DFT results

Task: estimate the PET-OMat-S (machine-learned potential) result for tetragonal C4N4NiZn (P4_2/mcm) (at 9 GPa).
Answer: volume 13.8 Å³/atom

Task: estimate the DFT-HSE06 result for tetragonal B2CRh2Y (I4/mmm) (at 5 GPa).
Answer: volume 11.8 Å³/atom

Q: What does DFT-PBEsol give for tetragonal BGa2InSb4 (P-4m2)?
A: The volume is 27.0 Å³/atom.

Q: What does DFT-HSE06 give for rhombohedral CoPd2PtTe6 (R-3) (at 1 GPa)?
A: The volume is 22.6 Å³/atom.